Calculated properties

r²SCAN gives a (-111)-oriented Cu11Au7Si2 surface (P1) a surface energy of 1.23 J/m2.

RPBE predicts that the (0001) surface of Y2Fe9Al8 (R-3m) has an adsorption energy of N by RPBE of -1.21 eV.

r2SCAN+rVV10 gives a (110)-oriented RaSn2Se5 surface (Pbam) an ionization potential of 4.91 eV.

the study of a defect (r2SCAN, against HSE06's band edges) gives Zn(In) in In6WO12 (R-3) a dopant's formation energy in mid-gap of 1.35 eV.

r²SCAN predicts that a (021)-oriented KZn4P3 surface (Cmcm) has a surface energy of 0.50 J/m2.

r²SCAN predicts that Y2ScIrO6 (P21/c) has a magnetic moment of 0.00 μB/atom.

r²SCAN predicts that PrHSe (P63/mmc) has a density of 6.41 g/cm³ and an energy above competing phases of -98 meV/atom.

r²SCAN predicts that NaLi2In3Rh4F24 (R-3) has an elongation of the equilibrium shape of 1, a flatness of the equilibrium shape of 1.74, a share of the equilibrium shape on its main form of face of 42 %, a mean surface energy of the equilibrium shape of 0.61 J/m², a formation energy of a 5 nm particle of -2.319 eV per atom and a sphericity of the equilibrium shape of 0.84.

r2SCAN+rVV10 gives a (101)-oriented Cd3SnTe5 surface (P1) (remark: may be polar) a surface energy of 0.48 J/m2.

r²SCAN gives Cs2TeBrClF4 (P21/c) a density of 3.72 g/cm³, an energy above competing phases of 26 meV/atom and a cohesive energy of 3.33 eV/atom.

r2SCAN+rVV10 gives Hf8Si7Se9 (P-4m2) a magnetic moment of 0.00 μB/atom.

PBE0 predicts that Ca3MgO4 (Cmmm) has a calculated least direct gap of 6.41 eV, a density of 3.41 g/cm³ and an energy above competing phases of 85 meV/atom.